DFT results

According to r2SCAN, Ba_Y in rhombohedral yttrium oxyfluoride has a nearest-neighbour Ba–O distance, charge state +1 of 2.50 Å, a distance of the Ba atom from the lattice site, charge +1 of 0.14 Å, a nearest-neighbour Ba–F distance, charge state 0 of 2.49 Å and a distance of the Ba atom from the lattice site, charge 0 of 0.14 Å.